Calculated properties

LAK on r²SCAN geometries run on SnO2 (space group P42/mnm) with 1.04% of the O atoms replaced by I (5.7×10²⁰ cm⁻³), periodic array of neutral dopants, undoped r2SCAN lattice, site symmetry m, no SOC (remark: the same calculation in HSE06 missed its lab check; another form is close in energy, and other methods may prefer it) finished: E_F − E_VBM = 3.091 eV, blue shift of the absorption edge = 1.036 eV, optical effective mass of the conduction electrons = 0.357 m_e, unscreened plasma frequency = 1.49 eV
TASK on r²SCAN geometries run on Si-doped BP (F-43m, 3.12% of B sites substituted, 1.3×10²¹ cm⁻³), periodically repeated neutral dopants, lattice constants fixed at the undoped r2SCAN values, no SOC (remark: the same calculation in HSE06 missed its lab check) finished: E_F − E_VBM = 1.715 eV, optical effective mass of the conduction electrons = 0.394 m_e, unscreened plasma frequency = 2.16 eV
r2SCAN meta-GGA run on α-Ga2O3 (R-3c) with Si on 3.12% of the Ga sites (1.3×10²¹ cm⁻³), periodic array of neutral dopants, at the undoped r2SCAN lattice, no spin-orbit coupling (remark: the same calculation in HSE06 missed its lab check) finished: E_F − E_VBM = 4.725 eV, optical effective mass of the conduction electrons = 0.443 m_e, unscreened plasma frequency = 2.01 eV
LAK on r²SCAN geometries run on CdTe (F-43m) with I on 3.12% of the Te sites (4.5×10²⁰ cm⁻³), periodic array of neutral dopants, at the undoped r2SCAN+rVV10 lattice, no spin-orbit coupling (remark: the same calculation in HSE06 missed its lab check; the sampled k-points may miss some valleys) finished: E_F − E_VBM = 2.365 eV, blue shift of the absorption edge = 1.067 eV, optical effective mass of the conduction electrons = 0.360 m_e, unscreened plasma frequency = 1.31 eV